Computed values

Compound	Symmetry	Method	Net magnetic moment [μB/atom]
RbTaNb₂O₈	P1	r2SCAN+rVV10	0.00
Sc₄O₃N₂	Cmcm	DFT (r2SCAN)	0.00